[LAK on r2SCAN geometries] amorphous gallium-zinc oxide (5:1 Ga:Zn), O atom (bonded to 3 Ga at 1.82 to 1.93 Å), quenched structure 8, no defects (remark: such values missed their lab check; a learned potential made the glass): C_Q(¹⁷O) = 5.07 MHz
[transition-state theory on PBEsol] single Ti adatom on the Ru(10-10) surface (remark: the same calculation in r2SCAN+rVV10 missed its lab check on barriers): rate constant k_hop(25 °C) per path, second easiest direction = 0.00011 s⁻¹, rate constant k_hop(100 °C) per path, second easiest direction = 0.20 s⁻¹, rate constant k_hop(250 °C) per path, second easiest direction = 1100 s⁻¹, rate constant k_hop(400 °C) per path, second easiest direction = 120000 s⁻¹
[PW6B95-D3(BJ)//ωB97X-D3(BJ)] gaseous Ni(EtCp)(SiH3) (remark: the singlet is spin-contaminated, so the true gap may be twice this): S–T gap (E_singlet − E_triplet) = 33.8 kJ/mol
[rev-vdW-DF2] Si0.25Ge0.75(001)(2×1) with chemisorbed H on all spectator sites, band of the antisymmetric B-H stretch of BH2 bonded to two Si (one mode per cell) at the reacting site after the step B2H6(g) → BH3* + BH3(g) (at the two atoms of one dimer (bare Si and bare Si)), cell covering 2.5 square nanometres (remark: the product may have lower forms): average interatomic distance in the bonds that stretch = 1.207 angstrom
[DFT-r2SCAN] one C atom replacing O in the vicinity of the bixbyite-type In2O3(001)/amorphous Al2O3 interface, site in bixbyite In2O3, depth 6.2 Å, origin at interface 1 (remark: one site in one model; shallow levels aren't counted; a nearby site is lower; a lower state of another sort isn't counted; includes a wider rearrangement of the stack; its depth differs with its charge): equilibrium charge state (E_F at the VBM of bixbyite-phase In2O3) = 6 e, energetically favored defect charge for a Fermi energy at the bottom of the bixbyite In2O3 conduction band = 2 e
[r2SCAN+rVV10 on rescaled rev-vdW-DF2 geometries] subsurface O_i below the stepped Rh(211) surface, O in its lowest-energy position at depths up to 2.15 Å, 1.4 atoms nm⁻² (remark: the same calculation in rev-vdW-DF2 missed its lab check on pure metals; the slab may have a lower magnetic state): absorption energy (O referenced to gas-phase H2O − H2, negative = exothermic) = 2.34 eV, energy referenced to oxygen adsorbed on the surface = 2.37 eV
[DFT-HSE06] diamond (C), N_C-Mg_C, charge +1, spin 1, about C3v symmetry, nucleus: Mg with 1 N at 1.80 Å and 11 C at 1.87 to 2.55 Å, part of the defect, 1.87 Å from the atom with the most spin (remark: the isotropic part lacks core polarization): ²⁵Mg A-tensor eigenvalue closest to zero = 11.2 MHz, magnesium-25 hyperfine interaction along the principal axis of second-strongest coupling = 11.2 MHz, largest-magnitude principal value of the ²⁵Mg hyperfine tensor = 22.3 MHz
[RPBE//r2SCAN+rVV10] AgCl(100) facet, reaction Ag(hfac)* → Ag vacancy + Ag(hfac)(g) at a top Ag atom (originally bonded to 4 Cl), simulation cell with a 1.81 nm² cross-section parallel to the surface (remark: not checked against measurements; includes a rearrangement of the surface; the whole slab distorted, so it may not be the real surface): ΔE_des of the etch product = -0.18 eV
[LAK on r2SCAN geometries] AlSb (F-43m) at 6.25% Se occupancy of the Sb site (1.1×10²¹ Se atoms per cm³), periodic impurity array (q = 0), undoped r2SCAN+rVV10 latt. params., w/o SOC (remark: the same calculation in HSE06 missed its lab check; the sampled k-points may miss some valleys): E_F − E_V = 1.834 eV
[DFT-r2SCAN] a-InGaZnO4 obtained at a quenching rate of 270 K ps⁻¹, In atom (neighbours O at 2.09, 2.11, 2.11, 2.14 and 2.21 Å; nearest metal Ga at 3.12 Å; 4.6 Å from the defect) at an O vacancy holding one H (charge 0; as H on metal; the missing O was bonded to 2 In and 1 Ga; nearest metals Ga at 1.9 Å, In at 2.3 Å, Zn at 2.7 Å, In at 2.7 Å and In at 3.6 Å) (remark: not checked against measurements; a learned potential made the glass; it may ionize in a larger cell; this method's Ga and In couplings were 30 to 70% too small in two measured radicals; the isotropic part lacks core polarization; this form is never the stable one in HSE06): ¹¹⁵In hyperfine tensor average (A_xx + A_yy + A_zz)/3 = 124 MHz, principal ¹¹⁵In hyperfine coupling constant of least magnitude = 122 MHz, intermediate-magnitude principal value of the ¹¹⁵In hyperfine tensor = 122 MHz, largest-magnitude principal value of the ¹¹⁵In hyperfine tensor = 127 MHz
[ωB97M-V/SMD//B3LYP-D4] Si–Si scission by aqueous NH4⁺/HF2⁻ in SiH2F-SiH3 (Si cluster model), 1 M pre-complexed etchant, +3 explicit H2O, associative route, alternative to the lowest route found (remark: this method missed its lab check): Gibbs energy of activation at 25 °C taken as the largest increase from the reactants or any preceding minimum = 75.1 kJ/mol
[r2SCAN on r2SCAN+rVV10 geometries] bare Pd(111) surface, Cl atom (bonded to Hf) of intact adsorbed HfCl4, surface concentration Γ = 0.95 nm⁻² (remark: a charge-transfer final state, so the main line may lie higher): net Bader charge of the core-ionized chlorine atom, core-hole charge included = 0.04 e, gain in QTAIM electron population of the adsorbate due to the core hole (exaggerates the charge transfer) = 0.69
[r2SCAN-D4/SMD//B3LYP-D4] Zr-N cleavage by aqueous OH⁻ etchant on surface-oxidized Zr nitride (surface cluster model ZrF3-NH2), with 3 extra water molecules treated explicitly, 1 mol L⁻¹ etchant, via hydrolysis (remark: this method missed its lab check; includes the metal's uptake of water; the metal may hold too few waters): G(reactant complex) − G(separated reactants) at 25 °C = -183.4 kJ/mol, ΔG(separated reactants → TS) at 25 °C for Zr–N rupture = -140.4 kJ/mol, Gibbs free energy change from the separated reactants to the product complex at 25 °C = -178.0 kJ/mol
[transition-state theory with Eckart tunneling on ωB97M-V//ωB97X-D3(BJ)] the gas-phase protolysis SiH3N(CH3)2 + CH3C(O)OH → SiH3OC(CH3)(O) + HN(CH3)2 (remark: this method missed its lab check on rates; overstated, as the saddle lies below the reactants): decadic logarithm of the fraction of reactive collisions in the infinite-pressure limit at 100 °C = -2.9, decadic logarithm of the fraction of reactive collisions in the infinite-pressure limit at 200 °C = -3.6, decadic logarithm of the fraction of reactive collisions in the infinite-pressure limit at 300 °C = -4.1, decadic logarithm of the fraction of reactive collisions in the infinite-pressure limit at 400 °C = -4.3
[PBEsol on HSE06 geometries] non-crystalline Al2O3 layer over a non-crystalline InGaZnO4 underlayer, O vacancy with added S (charge +2; 1.6 Å into the amorphous InGaZnO4 from the interface; nearest its centre are S at 0.0 Å, O at 1.7 Å and Ga at 2.3 Å) in a stack (remark: atoms' shifts narrowly missed their lab check; one small model of the interface): defect-induced O 1s core-level binding-energy shift without final-state effects, for an individual atom 1.7 Å from the defect centre = 2.98 eV, defect-induced Ga 2p core-level binding-energy shift without final-state effects, for an individual atom 2.3 Å from the defect centre = 1.15 eV, defect-induced In 3d core-level binding-energy shift without final-state effects, for an individual atom 2.6 Å from the defect centre = 0.66 eV, defect-induced O 1s core-level binding-energy shift without final-state effects, for an individual atom 2.9 Å from the defect centre = 0.91 eV, defect-induced In 3d core-level binding-energy shift without final-state effects, for an individual atom 2.9 Å from the defect centre = 1.13 eV, defect-induced O 1s core-level binding-energy shift without final-state effects, for an individual atom 3.0 Å from the defect centre = 0.32 eV
[DFT-r2SCAN] an O vacancy with added N near the interface of amorphous HfO2 on amorphous In2O3, 2.0 Å into the amorphous HfO2 from interface 1 (remark: one site in one model; one charge is only metastable; includes a wider rearrangement of the stack; the same calculation in HSE06 missed its lab check): +2/+1 trap level above the valence band edge of amorphous In2O3 = 1.21 eV, +1/0 trap level above the valence band edge of amorphous In2O3 = 1.89 eV, +1/-1 trap level above the valence band edge of amorphous In2O3 = 1.49 eV
[DFT-r2SCAN] amorphous In-Ga-Zn oxide (In:Ga:Zn = 5:1:3), In atom (bonded to 6 O; 2.06 Å from the defect) at an O vacancy (charge +2; the missing O was bonded to 2 In and 2 Zn; nearest metals In at 2.1 Å, Zn at 2.2 Å, In at 2.6 Å, Zn at 2.8 Å and In at 3.4 Å) (remark: not checked against measurements; a learned potential made the glass; without the cell's charged background, about 0.2 eV higher per unit of positive charge; with the core hole its sign may differ): In 1s binding energy shift without final-state effects, relative to the In average in the defect-free film = 0.48 eV, initial-state ΔBE(In 1s) vs. the same atom without the defect = 0.52 eV
[DFT-r2SCAN] 3C-SiC (F-43m), C on Si's site next to interstitial H, 3C polytype, charge 0, C3v symmetry, local vibrational mode: the 2nd highest of 5, a bend or wag of H across its bond to C, 2-fold degenerate (remark: may lie within the host's longitudinal optical band): fraction of the mode's kinetic energy localized on the defect's H atom = 0.56, mode KE fraction on one C (1.10 Å from defect H) = 0.28, fraction of the mode's kinetic energy localized on the defect's C atom = 0.03
[r2SCAN+rVV10] α-cristobalite SiO2(101) surface with 4.9 single silanols/nm², etch step (*O)3SiF + HF(g) → (*O)2SiF2 + *OH (HF breaking the Si-O back bond; biaxially strained by +2%), computational cell spanning 1.70 nm² in the surface plane: Si-F distance at the transition state (a bond that the reaction forms) = 1.90 Å, O-H distance at the transition state (a bond that the reaction forms) = 1.15 Å, scissile F–H bond length in the transition structure = 1.21 angstrom, scissile Si–O bond length in the transition structure = 1.76 angstrom, lower bound on the magnitude of the TS imaginary frequency = 630 cm⁻¹
[DFT-r2SCAN] amorphous indium-gallium oxide (1:1 In:Ga), In atom (bonded to 5 O; to 6 O without the defect; 2.53 Å from the defect) at an O vacancy (charge +2; the missing O was bonded to 1 In and 2 Ga; nearest metals Ga at 1.8 Å, Ga at 2.3 Å, In at 2.5 Å, In at 3.1 Å and In at 3.4 Å) (remark: not checked against measurements; a learned potential made the glass; without the cell's charged background, about 0.2 eV higher per unit of positive charge; with the core hole its sign may differ): In 1s binding energy shift without final-state effects, relative to the In average in the defect-free film = 0.19 eV, initial-state ΔBE(In 1s) vs. the same atom without the defect = 0.33 eV
[PBEsol on HSE06 geometries] C-type Y2O3, N_O-Hf_Y, charge -1, spin 1/2, on the Y site with 6 O at a mean 2.28 Å, about C1 symmetry, nucleus: Y with 6 O at 2.28 to 2.36 Å, with the most spin: local spin population from Voronoi analysis = 0.164 electrons
[r2SCAN+rVV10] a-SiOₓ (x = 1.75, Si40O70 model), reaction Si-Si + NH3 → Si-NH2 + H-Si of one molecule with one Si-Si bond, cleaving one typical 2.32 Å bond, attacked Si center with 3 O and 1 Si ligands, leaving Si with 2 O and 2 Si, angles to the bond at the leaving atom 106°, 106° and 117° (remark: this method missed its lab check on reaction energies; the glass is a bond-switching model; other bonds change too): Gibbs free energy of reaction at 25 °C with each gas at 1 bar = 0.66 eV, Gibbs free energy of reaction at 400 °C with each gas at 1 bar = 1.32 eV, Gibbs free energy of reaction at 900 °C with each gas at 1 bar = 2.16 eV
[DD-PBE0 on HSE06 geometries] β-Ga2O3 (C2/m, No. 12), Ta_Ga center, charge +1, spin 1/2, on the Ga site with 6 O at a mean 2.00 Å, about Cs symmetry, nucleus: Ga with 4 O at 1.82 to 1.90 Å, 3.38 Å from the atom with the most spin (remark: sensitive to the k-mesh; the isotropic part lacks core polarization): A_iso(⁶⁹Ga) = 10.4 MHz, ⁶⁹Ga anisotropic hyperfine parameter b (A∥ = a + 2b) = 0.59 MHz
[LDA on r2SCAN+rVV10 geometries] a free-standing (-111) film of 6 cation layers cut from monoclinic (P21/c) HfO2, 2×1 cell, bare, doped with 2 La for Hf and 1 O vacancy per 87 Å² cell, dopants in the outermost cation layer (remark: not checked against measurements): solution energy E_sol of La from hexagonal La2O3, with release of monoclinic HfO2 = -0.850 eV per La, doping-induced change in the vacuum level difference (dopant-side surface minus opposite surface) = -0.83 eV